bare Cu(111), C atom (in C10H14CuO4; bonded to H, 2 C and Cu) of the adsorbed product of the step Cu(acac)2 → Cu(acac)* + acac*, coverage 1.14 per nm² / r2SCAN+rVV10 (remark: the product may have lower forms) / bond length C-H 1.09 Å / bond length C-C 1.43 Å / bond length C-Cu 2.15 Å / height above the adsorbate-free surface's top heavy atom 3.2 Å
uncovered (0001) face of ruthenium, C atom (bonded to H and 2 C) of intact adsorbed HfCp2Me2, surface coverage 0.99 nm⁻² / r2SCAN+rVV10 (remark: partly dissociated, with a bond stretched by over 18%) / bond length C-H 1.08 Å / shortest bond length C-C 1.40 Å / longest bond length C-C 1.41 Å / height above the adsorbate-free surface's top heavy atom 3.4 Å
(2×1)-reconstructed Ge(100) surface with each dimer atom capped by one H, C atom (in C2H6Ga; bonded to 3 H and Ga; one of 2 alike) of reacted GaMe3 (split into C2H6Ga (on Ge) and CH3 (on Ge)), surface coverage 0.78 nm⁻² / r2SCAN+rVV10 (remark: other products may be lower) / bond length C-H 1.09 Å / bond length C-Ga 1.96 Å / height above the adsorbate-free surface's top heavy atom 3.5 Å
hydroxylated monoclinic ZrO2(-111), with 4.5 bridging OH per nm², C atom (bonded to 3 H and Si; one of 3 alike) of intact adsorbed SiMe3(OMe), coverage 0.75 per nm² / r2SCAN+rVV10 (remark: a bond of the surface opens) / bond length C-H 1.09 Å / bond length C-Si 1.87 Å / height above the adsorbate-free surface's top heavy atom 3.7 Å